First-principles data

| Compound | Symmetry | System | Method | Change in volume [%] |
|---|---|---|---|---|
| tetragonal V2FeAu | #123 | pressurized to 4 GPa | DFT-PBEsol | -1.937 |